Q: What does r2SCAN with semicore states give for a Ga atom (bonded to 5 O at 1.87 to 2.23 Å) in amorphous Ga-Zn oxide (Ga:Zn = 5:1) (defect-free, quenched sample 8) (remark: such values missed their lab check; a learned potential made the glass)?
A: The ⁷¹Ga NMR quadrupolar coupling parameter C_Q is -15.3 MHz.

Q: What does LAK on r2SCAN geometries give for a Ga atom (with a share of the trapped electrons; neighbours O at 1.78, 1.93 and 1.94 Å; nearest metal Ga at 2.39 Å; 2.5 Å from the defect) at an O vacancy holding one H (charge -1; as H on metal; the missing O was bonded to 3 Ga; nearest metals Ga at 1.9 Å, Ga at 2.2 Å, Ga at 2.5 Å, Ga at 2.5 Å and Ga at 2.9 Å) in amorphous In-Ga mixed oxide with a molar In-to-Ga ratio of 1:2 (remark: such values missed their lab check; a learned potential made the glass; metals trap two of the electrons, and in HSE06 such forms are almost never as stable as charge +1; includes a lasting rearrangement of the glass)?
A: The ⁷¹Ga NMR quadrupolar coupling parameter C_Q is -28.8 MHz and the asymmetry parameter η of the electric field gradient tensor is 0.09.

Task: estimate the DFT-r2SCAN result for a Ga atom (bonded to 5 O; to 4 O without the defect; 3.99 Å from the defect) at an O vacancy (charge +2; the missing O was bonded to 1 In and 2 Ga; nearest metals Ga at 1.9 Å, Ga at 2.3 Å, In at 2.5 Å, In at 3.0 Å and Ga at 3.2 Å) in amorphous phase of In-Ga-Zn-O with 2:3:1 cation stoichiometry (remark: such values missed their lab check; a learned potential made the glass).
Answer: ⁷¹Ga NMR quadrupolar coupling parameter C_Q -21.3 MHz and asymmetry parameter η of the electric field gradient tensor 0.61

Q: What does r2SCAN with semicore states give for a Ga atom (bonded to 4 O at 1.82 to 1.86 Å) in Ga2O3 with an amorphous structure (quenched sample no. 7, free of defects) (remark: such values missed their lab check; a learned potential made the glass; the sign means little, as η is near 1)?
A: The ⁷¹Ga NMR quadrupolar coupling parameter C_Q is 12.0 MHz.

Task: estimate the LAK on r2SCAN geometries result for a Ga atom (bonded to 5 O; to 4 O without the defect; 3.44 Å from the defect) at an O vacancy holding two H (charge 0; as two H on metals; the missing O was bonded to 2 Ga and 1 Zn; nearest metals Ga at 1.8 Å, Zn at 2.0 Å, Ga at 2.8 Å, Zn at 3.2 Å and Zn at 3.3 Å) in amorphous Ga-Zn oxide (Ga:Zn = 1:5) (remark: such values missed their lab check; a learned potential made the glass; includes a lasting rearrangement of the glass; the sign means little, as η is near 1).
Answer: ⁷¹Ga NMR quadrupolar coupling parameter C_Q 7.3 MHz

Q: What does r2SCAN with semicore states give for a Ga atom (bonded to 4 O at 1.82 to 1.93 Å) in amorphous In-Ga-Zn oxide (In:Ga:Zn = 1:4:1) (defect-free, quenched sample 7) (remark: such values missed their lab check; a learned potential made the glass)?
A: The ⁷¹Ga NMR quadrupolar coupling parameter C_Q is 24.2 MHz.

Q: What does LAK on r2SCAN geometries give for a Ga atom (bonded to 4 O; 3.97 Å from the defect) at an O vacancy holding one H (charge -1; as H on metal; the missing O was bonded to 2 Ga and 1 Zn; nearest metals Ga at 1.9 Å, Zn at 2.1 Å, Ga at 2.6 Å, Zn at 3.0 Å and Zn at 3.1 Å) in amorphous Ga-Zn mixed oxide with a molar Ga-to-Zn ratio of 1:1 (remark: such values missed their lab check; a learned potential made the glass; metals trap two of the electrons)?
A: The ⁷¹Ga NMR quadrupolar coupling parameter C_Q is 6.8 MHz.

Q: What does HSE06 on r2SCAN geometries give for a Ga atom (neighbours O at 1.86, 1.89 and 1.94 Å; H at 1.57 Å; nearest metal Ga at 2.78 Å; 1.57 Å from the defect) at an O vacancy holding one H (charge +1; as H on metal; the missing O was bonded to 2 Ga and 1 Zn; nearest metals Ga at 1.8 Å, Zn at 2.0 Å, Ga at 2.8 Å, Zn at 3.3 Å and Ga at 3.5 Å) in amorphous phase of In-Ga-Zn-O with 1:3:2 cation stoichiometry (remark: such values missed their lab check; a learned potential made the glass; includes a lasting rearrangement of the glass; the sign means little, as η is near 1)?
A: The ⁷¹Ga NMR quadrupolar coupling parameter C_Q is -23.0 MHz and the asymmetry parameter η of the electric field gradient tensor is 0.90.

Task: estimate the DFT-r2SCAN result for a Ga atom (bonded to 4 O; 3.55 Å from the defect) at an O vacancy (charge 0; the missing O was bonded to 1 In, 2 Ga and 1 Zn; nearest metals In at 1.6 Å, Ga at 1.6 Å, Ga at 2.7 Å, Zn at 3.1 Å and Ga at 3.2 Å) in amorphous phase of In-Ga-Zn-O with 3:2:1 cation stoichiometry (remark: such values missed their lab check; a learned potential made the glass; the structure isn't a minimum in HSE06).
Answer: ⁷¹Ga NMR quadrupolar coupling parameter C_Q 8.4 MHz and asymmetry parameter η of the electric field gradient tensor 0.59

Task: estimate the DFT-r2SCAN result for a Ga atom (bonded to 4 O; 3.81 Å from the defect) at an O vacancy (charge +2; the missing O was bonded to 1 Ga and 3 Zn; nearest metals Zn at 2.5 Å, Zn at 2.7 Å, Zn at 2.8 Å, Zn at 2.9 Å and Ga at 3.0 Å) in amorphous Ga-Zn oxide (Ga:Zn = 1:2) (remark: such values missed their lab check; a learned potential made the glass; includes a lasting rearrangement of the glass; the sign means little, as η is near 1).
Answer: ⁷¹Ga NMR quadrupolar coupling parameter C_Q 11.2 MHz and asymmetry parameter η of the electric field gradient tensor 0.91

Task: estimate the LAK on r2SCAN geometries result for a Ga atom (bonded to 4 O; 3.98 Å from the defect) at interstitial H (charge -1; as H on metal; nearest metals Zn at 1.6 Å, Ga at 1.8 Å, Ga at 2.9 Å, Zn at 3.1 Å and Zn at 3.2 Å) in amorphous Ga-Zn mixed oxide with a molar Ga-to-Zn ratio of 2:1 (remark: such values missed their lab check; a learned potential made the glass; usually not the lowest form at this charge).
Answer: ⁷¹Ga NMR quadrupolar coupling parameter C_Q -16.1 MHz

Q: What does LAK on r2SCAN geometries give for a Ga atom (bonded to 4 O at 1.82 to 1.89 Å) (the 2nd highest in coupling of 5 such) in amorphous In-Ga oxide (In:Ga = 1:5) (defect-free, quenched sample 6) (remark: such values missed their lab check; a learned potential made the glass)?
A: The ⁷¹Ga NMR quadrupolar coupling parameter C_Q is 10.7 MHz.

Q: What does LAK on r2SCAN geometries give for a Ga atom (bonded to 4 O; 3.81 Å from the defect) at an O vacancy holding one H (charge -1; as H on metal; the missing O was bonded to 1 In and 2 Ga; nearest metals Ga at 1.7 Å, In at 2.0 Å, Ga at 3.0 Å, Ga at 3.5 Å and Ga at 3.5 Å) in amorphous In-Ga mixed oxide with a molar In-to-Ga ratio of 1:1 (remark: such values missed their lab check; a learned potential made the glass; it may ionize in a larger cell; metals trap two of the electrons, and in HSE06 such forms are almost never as stable as charge +1; includes a lasting rearrangement of the glass)?
A: The ⁷¹Ga NMR quadrupolar coupling parameter C_Q is -22.7 MHz.

Q: What does LAK on r2SCAN geometries give for a Ga atom (bonded to 4 O at 1.83 to 1.90 Å) in amorphous In-Ga mixed oxide with a molar In-to-Ga ratio of 2:1 (quenched sample no. 3, free of defects) (remark: such values missed their lab check; a learned potential made the glass)?
A: The ⁷¹Ga NMR quadrupolar coupling parameter C_Q is -18.0 MHz.

Task: estimate the LAK on r2SCAN geometries result for a Ga atom (bonded to 5 O; to 4 O without the defect; 3.92 Å from the defect) at interstitial H (charge -1; as H on metal; nearest metals Zn at 1.6 Å, In at 1.9 Å, Zn at 2.5 Å, Ga at 3.5 Å and Ga at 3.5 Å) in InGaZnO4 with an amorphous structure (remark: such values missed their lab check; a learned potential made the glass; usually not the lowest form at this charge).
Answer: ⁷¹Ga NMR quadrupolar coupling parameter C_Q -23.9 MHz

Task: estimate the r2SCAN with semicore states result for a Ga atom (bonded to 5 O at 1.84 to 2.02 Å) in amorphous phase of In-Ga-Zn-O with 3:1:1 cation stoichiometry (quenched sample no. 8, free of defects) (remark: such values missed their lab check; a learned potential made the glass).
Answer: ⁷¹Ga NMR quadrupolar coupling parameter C_Q 14.0 MHz